Compound; Case; Functional; Remark; Result
baddeleyite-type hafnium oxide; complex of Hf-site Si and Hf-site Si, total magnetization (μB): 0 for q = 0, 1 for q = -1; HISS; "one charge is never the lowest (negative U); one vibration describes it poorly; from an extrapolated curve; such values missed their lab check"; Huang Rhys factor (charge -1, from the geometry of charge 0) 91
N vacancy with added 2 H near the interface of pseudomorphic Al0.25Ga0.75N on GaN(0001); 1.0 Å into the Al0.25Ga0.75N from interface 1, the Ga face, (0001), of GaN against Al0.25Ga0.75N; HSE06 hybrid DFT; one site in one model; "net spin moment (charge state 0) 1 μB; largest Hirshfeld spin of one atom, on Ga (charge state 0) 0.18 μB"